## ordered LiBa₀.₅Ca₀.₅P (No. 164)
optB88-vdW results
elastic-constant Debye temperature TD: 393.7 K

## Cd₂AsBr (No. 122)
PBEsol results
single-crystal elastic constant C13: 31.08 GPa
single-crystal elastic constant C33: 51.34 GPa
single-crystal elastic constant C44: 13.47 GPa
Voigt-Reuss-Hill Poisson ratio ν_VRH: 0.376

## chromium diarsenide (CrAs₂) (No. 12), +1.5% uniaxial strain along [001]
PET-OMat-S (machine-learned potential) results
volume: 15.5 Å3/atom

## Sr₂InSi (No. 38)
MS2 results
volume: 31.8 Å3/atom